* amorphous In2O3, O atom (of a hydroxyl; neighbours In at 2.25 Å (which has 5 O), In at 2.30 Å (6 O), In at 2.35 Å (6 O); H at 0.996 Å; 1.0 Å from the defect) at interstitial H (charge +1; as a hydroxyl; nearest metals In at 2.6 Å, In at 2.6 Å, In at 2.9 Å, In at 3.0 Å and In at 3.2 Å): r2SCAN (remark: such values missed their lab check; a learned potential made the glass) ¹⁷O quadrupolar coupling constant C_Q -4.77 MHz, quadrupolar asymmetry 0.63
* am-InGaZnO4, O atom (bonded to 1 In and 2 Ga; 2.76 Å from the defect) at interstitial H (charge -1; as H on metal; nearest metals Zn at 1.7 Å, In at 1.8 Å, Ga at 2.9 Å, Zn at 3.0 Å and In at 3.2 Å): r2SCAN (remark: such values missed their lab check; a learned potential made the glass; usually not the lowest form at this charge; includes a lasting rearrangement of the glass) ¹⁷O quadrupolar coupling constant C_Q 3.94 MHz, quadrupolar asymmetry 0.77
* amorphous oxide with a metal composition of In:Ga:Zn = 3:2:1, O atom (bonded to 1 In and 2 Ga; 3.50 Å from the defect) at interstitial H (charge -1; as H on metal; nearest metals Zn at 1.8 Å, In at 1.9 Å, Ga at 2.9 Å, Zn at 3.1 Å and In at 3.1 Å): HSE06 on r²SCAN geometries (remark: such values missed their lab check; a learned potential made the glass; usually not the lowest form at this charge) ¹⁷O quadrupolar coupling constant C_Q -3.74 MHz
* In-Zn-O in the amorphous phase (In:Zn at. ratio 5:1), O atom (bonded to 4 In; to 3 In without the defect; 2.99 Å from the defect) at interstitial H (charge -1; as a hydroxyl; nearest metals In at 2.4 Å, In at 2.6 Å, In at 2.6 Å, In at 2.9 Å and In at 3.0 Å): r2SCAN (remark: such values missed their lab check; a learned potential made the glass; it may ionize in a larger cell; metals trap two of the electrons, and in HSE06 such forms are almost never as stable as charge +1; includes a lasting rearrangement of the glass) ¹⁷O quadrupolar coupling constant C_Q 2.96 MHz, quadrupolar asymmetry 0.42
* amorphous Ga2O3, O atom (bonded to 4 Ga; 3.90 Å from the defect) at interstitial H (charge -1; as H on metal; nearest metals Ga at 1.5 Å, Ga at 2.9 Å, Ga at 2.9 Å, Ga at 3.0 Å and Ga at 3.0 Å): HSE06 on r²SCAN geometries (remark: such values missed their lab check; a learned potential made the glass; usually not the lowest form at this charge; includes a lasting rearrangement of the glass) ¹⁷O quadrupolar coupling constant C_Q -2.56 MHz
* amorphous oxide with a metal composition of In:Ga:Zn = 5:1:3, O atom (bonded to 2 In and 2 Zn; 3.68 Å from the defect) at an O vacancy (charge 0; the missing O was bonded to 1 Ga and 2 Zn; nearest metals Ga at 1.6 Å, Zn at 1.7 Å, Zn at 1.8 Å, In at 3.0 Å and Ga at 3.4 Å): HSE06 on r²SCAN geometries (remark: such values missed their lab check; a learned potential made the glass; the sign means little, as η is near 1) ¹⁷O quadrupolar coupling constant C_Q -3.95 MHz
* amorphous In-Ga-Zn oxide (In:Ga:Zn = 2:1:1), O atom (bonded to 2 In and 1 Zn at 2.00 to 2.11 Å), defect-free, quenched sample 1: HSE06 on r²SCAN geometries (remark: such values missed their lab check; a learned potential made the glass; the sign means little, as η is near 1) ¹⁷O quadrupolar coupling constant C_Q -2.74 MHz
* Ga-Zn-O in the amorphous phase (Ga:Zn at. ratio 2:1), O atom (bonded to 3 Ga; 3.64 Å from the defect) at interstitial H (charge -1; as a hydroxyl; nearest metals Ga at 2.4 Å, Ga at 2.4 Å, Ga at 2.5 Å, Ga at 2.5 Å and Ga at 2.6 Å): r2SCAN (remark: such values missed their lab check; a learned potential made the glass; metals trap two of the electrons, and in HSE06 such forms are almost never as stable as charge +1; the sign means little, as η is near 1) ¹⁷O quadrupolar coupling constant C_Q -4.79 MHz, quadrupolar asymmetry 0.95
* amorphous In-Ga-Zn oxide (In:Ga:Zn = 2:2:1), O atom (bonded to 3 In and 1 Ga at 1.89 to 2.36 Å), defect-free, quenched sample 3: HSE06 on r²SCAN geometries (remark: such values missed their lab check; a learned potential made the glass) ¹⁷O quadrupolar coupling constant C_Q 4.78 MHz
* amorphous In-Ga oxide (In:Ga = 1:1), O atom (bonded to 1 In and 2 Ga at 1.80 to 2.14 Å), defect-free, quenched sample 4: r2SCAN (remark: such values missed their lab check; a learned potential made the glass) ¹⁷O quadrupolar coupling constant C_Q 5.91 MHz, quadrupolar asymmetry 0.24
* amorphous In-Ga oxide (In:Ga = 3:1), O atom (bonded to 4 In at 2.08 to 2.60 Å), defect-free, quenched sample 3: HSE06 on r²SCAN geometries (remark: such values missed their lab check; a learned potential made the glass) ¹⁷O quadrupolar coupling constant C_Q 3.00 MHz
* amorphous In-Ga-Zn oxide (In:Ga:Zn = 1:3:2), O atom (bonded to 1 Ga and 2 Zn; 3.11 Å from the defect) at an O vacancy (charge 0; the missing O was bonded to 1 In and 3 Ga; nearest metals Ga at 1.4 Å, Ga at 1.5 Å, Ga at 2.4 Å, In at 2.4 Å and Ga at 3.2 Å): r2SCAN (remark: such values missed their lab check; a learned potential made the glass) ¹⁷O quadrupolar coupling constant C_Q 1.97 MHz, quadrupolar asymmetry 0.82
* Ga-Zn-O in the amorphous phase (Ga:Zn at. ratio 1:5), O atom (bonded to 4 Zn; 3.52 Å from the defect) at an O vacancy (charge 0; the missing O was bonded to 4 Zn; nearest metals Zn at 1.6 Å, Zn at 1.7 Å, Zn at 1.7 Å, Zn at 1.9 Å and Zn at 3.7 Å): HSE06 on r²SCAN geometries (remark: such values missed their lab check; a learned potential made the glass) ¹⁷O quadrupolar coupling constant C_Q -3.24 MHz
* In-Zn-O in the amorphous phase (In:Zn at. ratio 1:1), O atom (bonded to 2 In and 2 Zn; 3.07 Å from the defect) at interstitial H (charge -1; as H on metal; nearest metals Zn at 1.6 Å, In at 2.1 Å, In at 2.3 Å, Zn at 2.6 Å and Zn at 3.1 Å): HSE06 on r²SCAN geometries (remark: such values missed their lab check; a learned potential made the glass; usually not the lowest form at this charge; includes a lasting rearrangement of the glass) ¹⁷O quadrupolar coupling constant C_Q 4.59 MHz
* amorphous In-Ga-Zn oxide (In:Ga:Zn = 10:1:1), O atom (bonded to 3 In and 1 Zn at 1.97 to 2.43 Å), defect-free, quenched sample 3: r2SCAN (remark: such values missed their lab check; a learned potential made the glass) ¹⁷O quadrupolar coupling constant C_Q 3.10 MHz, quadrupolar asymmetry 0.70
* amorphous In-Zn oxide (In:Zn = 2:1), O atom (bonded to 2 In and 2 Zn; 2.79 Å from the defect) at an O vacancy holding two H (charge +2; as one H on metal and a hydroxyl; the missing O was bonded to 2 In and 2 Zn; nearest metals In at 2.0 Å, Zn at 2.1 Å, In at 2.7 Å, Zn at 3.3 Å and Zn at 3.4 Å): HSE06 on r²SCAN geometries (remark: such values missed their lab check; a learned potential made the glass) ¹⁷O quadrupolar coupling constant C_Q -2.05 MHz
* amorphous In-Ga-Zn oxide (In:Ga:Zn = 5:1:6), O atom (bonded to 1 In and 3 Zn; 3.25 Å from the defect) at an O vacancy holding two H (charge 0; as two H on metals; the missing O was bonded to 2 In and 1 Ga; nearest metals Ga at 1.8 Å, In at 2.1 Å, Zn at 3.0 Å, In at 3.2 Å and Zn at 3.4 Å): LAK on r²SCAN geometries (remark: such values missed their lab check; a learned potential made the glass; includes a lasting rearrangement of the glass) ¹⁷O quadrupolar coupling constant C_Q 3.20 MHz
* amorphous oxide with a metal composition of In:Ga:Zn = 4:2:3, O atom (bonded to 2 In, 1 Ga and 1 Zn; 3.50 Å from the defect) at an O vacancy holding one H (charge -1; as H on metal; the missing O was bonded to 1 In, 1 Ga and 1 Zn; nearest metals Zn at 1.8 Å, In at 1.8 Å, In at 2.8 Å, In at 2.9 Å and Ga at 3.1 Å): r2SCAN (remark: such values missed their lab check; a learned potential made the glass; metals trap two of the electrons, and in HSE06 such forms are almost never as stable as charge +1) ¹⁷O quadrupolar coupling constant C_Q 3.22 MHz, quadrupolar asymmetry 0.61
* amorphous oxide with a metal composition of In:Ga:Zn = 1:3:6, O atom (bonded to 3 Ga; 3.43 Å from the defect) at interstitial H (charge -1; as a hydroxyl; nearest metals Zn at 2.5 Å, Ga at 2.5 Å, In at 2.6 Å, Zn at 2.6 Å and Zn at 2.9 Å): LAK on r²SCAN geometries (remark: such values missed their lab check; a learned potential made the glass; metals trap two of the electrons, and in HSE06 such forms are almost never as stable as charge +1; includes a lasting rearrangement of the glass) ¹⁷O quadrupolar coupling constant C_Q 5.26 MHz
* amorphous oxide with a metal composition of In:Ga:Zn = 3:1:2, O atom (bonded to 3 In and 1 Ga; to 2 In and 1 Ga without the defect; 2.49 Å from the defect) at interstitial H (charge -1; as H on metal; nearest metals Zn at 1.7 Å, In at 1.9 Å, Ga at 2.4 Å, Zn at 3.2 Å and In at 3.3 Å): LAK on r²SCAN geometries (remark: such values missed their lab check; a learned potential made the glass; usually not the lowest form at this charge) ¹⁷O quadrupolar coupling constant C_Q -3.27 MHz
* In-Zn-O in the amorphous phase (In:Zn at. ratio 1:5), O atom (bonded to 4 Zn at 1.93 to 1.99 Å), melt-quench model no. 2, without defects: r²SCAN with semicore states (remark: such values missed their lab check; a learned potential made the glass) ¹⁷O quadrupolar coupling constant C_Q 1.57 MHz
* amorphous oxide with a metal composition of In:Ga:Zn = 1:1:2, O atom (bonded to 1 In, 1 Ga and 2 Zn; to 1 In, 1 Ga and 1 Zn without the defect; 3.31 Å from the defect) at an O vacancy (charge 0; the missing O was bonded to 2 Ga and 1 Zn; nearest metals Ga at 1.6 Å, Ga at 1.6 Å, Zn at 2.4 Å, Zn at 3.2 Å and Zn at 3.6 Å): r2SCAN (remark: such values missed their lab check; a learned potential made the glass) ¹⁷O quadrupolar coupling constant C_Q 3.57 MHz, quadrupolar asymmetry 0.30
* amorphous oxide with a metal composition of In:Ga:Zn = 2:1:2, O atom (bonded to 2 In, 1 Ga and 1 Zn; 2.11 Å from the defect) at interstitial H (charge -1; as a hydroxyl; nearest metals Ga at 2.3 Å, In at 2.4 Å, Zn at 2.7 Å, In at 2.7 Å and Zn at 2.8 Å): r2SCAN (remark: such values missed their lab check; a learned potential made the glass; it may ionize in a larger cell; metals trap two of the electrons, and in HSE06 such forms are almost never as stable as charge +1) ¹⁷O quadrupolar coupling constant C_Q -3.18 MHz, quadrupolar asymmetry 0.84
* amorphous In-Ga oxide (In:Ga = 2:1), O atom (bonded to 3 In and 1 Ga; 3.88 Å from the defect) at an O vacancy holding two H (charge 0; as two H on metals; the missing O was bonded to 4 In; nearest metals In at 2.1 Å, In at 2.2 Å, In at 2.6 Å, In at 2.6 Å and In at 3.5 Å): LAK on r²SCAN geometries (remark: such values missed their lab check; a learned potential made the glass) ¹⁷O quadrupolar coupling constant C_Q -1.54 MHz
* amorphous Ga-Zn oxide (Ga:Zn = 1:1), O atom (bonded to 2 Ga and 2 Zn; to 2 Ga and 1 Zn without the defect; 2.50 Å from the defect) at an O vacancy holding one H (charge -1; as H on metal; the missing O was bonded to 1 Ga and 3 Zn; nearest metals Ga at 1.5 Å, Zn at 1.7 Å, Zn at 1.8 Å, Zn at 2.0 Å and Ga at 3.3 Å): LAK on r²SCAN geometries (remark: such values missed their lab check; a learned potential made the glass; metals trap two of the electrons, and in HSE06 such forms are almost never as stable as charge +1) ¹⁷O quadrupolar coupling constant C_Q 4.56 MHz
* amorphous In-Ga-Zn oxide (In:Ga:Zn = 1:2:1), O atom (bonded to 1 In, 1 Ga and 2 Zn; 2.81 Å from the defect) at an O vacancy holding one H (charge +1; as H on metal; the missing O was bonded to 1 In, 1 Ga and 1 Zn; nearest metals Ga at 1.7 Å, Zn at 1.9 Å, In at 2.9 Å, Zn at 3.5 Å and Ga at 3.5 Å): r2SCAN (remark: such values missed their lab check; a learned potential made the glass; includes a lasting rearrangement of the glass) ¹⁷O quadrupolar coupling constant C_Q 2.70 MHz, quadrupolar asymmetry 0.86
* amorphous In-Ga-Zn oxide (In:Ga:Zn = 4:1:1), O atom (neighbours Zn at 1.88 Å (which has 4 O), Zn at 1.95 Å (5 O), In at 2.10 Å (5 O); 2.62 Å from the defect) at interstitial H (charge -1; as H on metal; nearest metals In at 1.8 Å, In at 2.5 Å, In at 2.9 Å, Zn at 3.3 Å and Zn at 3.5 Å): HSE06 on r²SCAN geometries (remark: such values missed their lab check; a learned potential made the glass; usually not the lowest form at this charge; includes a lasting rearrangement of the glass) ¹⁷O quadrupolar coupling constant C_Q 4.77 MHz, quadrupolar asymmetry 0.40
* amorphous oxide with a metal composition of In:Ga:Zn = 2:1:3, O atom (bonded to 3 In; to 3 In and 1 Zn without the defect; 3.31 Å from the defect) at an O vacancy holding one H (charge -1; as H on metal; the missing O was bonded to 1 In and 2 Zn; nearest metals Zn at 1.9 Å, Zn at 2.2 Å, In at 2.4 Å, In at 2.8 Å and Zn at 3.1 Å): r2SCAN (remark: such values missed their lab check; a learned potential made the glass; it may ionize in a larger cell; metals trap two of the electrons, and in HSE06 such forms are almost never as stable as charge +1) ¹⁷O quadrupolar coupling constant C_Q 4.58 MHz, quadrupolar asymmetry 0.47
* amorphous In-Ga oxide (In:Ga = 1:5), O atom (bonded to 3 Ga; 2.63 Å from the defect) at an O vacancy holding one H (charge -1; as H on metal; the missing O was bonded to 3 Ga; nearest metals Ga at 1.6 Å, In at 1.8 Å, Ga at 2.1 Å, Ga at 3.1 Å and Ga at 3.4 Å): HSE06 on r²SCAN geometries (remark: such values missed their lab check; a learned potential made the glass; metals trap two of the electrons, and in HSE06 such forms are almost never as stable as charge +1) ¹⁷O quadrupolar coupling constant C_Q 6.04 MHz
* amorphous oxide with a metal composition of In:Ga:Zn = 2:3:1, O atom (bonded to 1 In and 2 Ga; 2.61 Å from the defect) at interstitial H (charge -1; as H on metal; nearest metals In at 1.8 Å, Ga at 1.8 Å, Zn at 2.8 Å, Ga at 3.0 Å and In at 3.1 Å): LAK on r²SCAN geometries (remark: such values missed their lab check; a learned potential made the glass; usually not the lowest form at this charge) ¹⁷O quadrupolar coupling constant C_Q 4.77 MHz
* In-Zn-O in the amorphous phase (In:Zn at. ratio 1:3), O atom (bonded to 1 In and 3 Zn; 3.09 Å from the defect) at an O vacancy holding one H (charge -1; as H on metal; the missing O was bonded to 1 In and 3 Zn; nearest metals In at 1.4 Å, Zn at 1.8 Å, Zn at 2.1 Å, Zn at 2.7 Å and Zn at 3.3 Å): r2SCAN (remark: such values missed their lab check; a learned potential made the glass; it may ionize in a larger cell; metals trap two of the electrons, and in HSE06 such forms are almost never as stable as charge +1) ¹⁷O quadrupolar coupling constant C_Q -2.64 MHz, quadrupolar asymmetry 0.28
* amorphous In-Ga-Zn oxide (In:Ga:Zn = 3:1:1), O atom (bonded to 2 In and 1 Ga; 3.44 Å from the defect) at an O vacancy (charge 0; the missing O was bonded to 2 In and 2 Zn; nearest metals In at 1.7 Å, Zn at 2.1 Å, In at 2.2 Å, Zn at 2.6 Å and Ga at 3.2 Å): LAK on r²SCAN geometries (remark: such values missed their lab check; a learned potential made the glass) ¹⁷O quadrupolar coupling constant C_Q 3.51 MHz